DFT results

compound & system & functional & remark & electron injection barrier shift (positive = EWF increase) [eV] \\
\hline
interstitial F in a stack of monoclinic ZrO2(010) between TiN(001) electrodes with 5.5 more O per nm² & 2.4 Å inside the electrode from interface 1, 9.2×10¹³ per cm² & DFT-r2SCAN & one site in one model; the defect moves or rebonds away from this site; another form of the defect shifts it differently; only its sign was checked against measurements & 0.00 \\